Simulation summary

When ScHfNO2 [#24] (+2% biaxial strain in the (001) plane, other dimensions held) is calculated with MACE-MPA-0 (machine-learned potential), the strain energy E_s is 14.38 meV per atom and the average in-plane stress (tensile positive) is 8.913 GPa.